First-principles data

crystal, system, method, remark, result
"InGaZnO4 (amorphous, quench rate = 270 K/ps)", "Ga atom (neighbours O at 1.90, 1.92, 1.94, 1.97 and 2.02 Å; nearest metal Ga at 2.83 Å), melt-quench model no. 6, without defects", r²SCAN ΔSCF, not checked against measurements; a learned potential made the glass, gallium 2p core-level binding energy minus its mean value in the film without defects 0.14 eV
B4 zinc oxide, "vacancy-Ti pair (V_Zn–Ti_Zn), lowest-energy state along the hop path", r²SCAN, a rival form or path lies close; not checked against measurements, "lowest eigenvalue of the elastic dipole tensor in charge state 0 (positive for lattice expansion) 1.0 eV; intermediate eigenvalue of the elastic dipole tensor in charge state 0 (positive for lattice expansion) 3.0 eV; highest principal component of the elastic dipole tensor, P_max (charge state 0, positive for expansion of the host) 3.8 eV"